DFT results

* AlN(0001), with three F for every four top Al atoms, surface Al atom (bonded to 3 N and F; 1.8 Å below the adsorbate-free surface's top heavy atom; one of 2 alike) beside intact adsorbed SiH4, coverage 1.00 per nm²: HSE06 ΔSCF on r2SCAN+rVV10 geometries (remark: its lab check passed, but had no case like this; the slab has an unscreened polarization field; the slab's own field lowers the top's lines by roughly 0.55 eV against the substrate's; its calibration, in a metal, may not carry over; a bond of the surface opens) Al 2p3/2 binding energy (referenced to the vacuum level of the adsorbate-free surface, calibrated to one measured line) 80.94 eV
* clean a-Al2O3 slab, surface Al atom (bonded to 4 O; 2.4 Å below the adsorbate-free surface's top heavy atom) beside reacted ZnEt2 (split into C2H5Zn (on O) and C2H5 (on Al)), adsorption density 0.90 nm⁻²: r2SCAN ΔSCF on r2SCAN+rVV10 geometries (remark: its lab check passed, but had no case like this; one small patch, and a learned potential made the glass; its calibration, in a metal, may not carry over; other products may be lower) Al 2p3/2 binding energy (referenced to the vacuum level of the adsorbate-free surface, calibrated to one measured line) 80.38 eV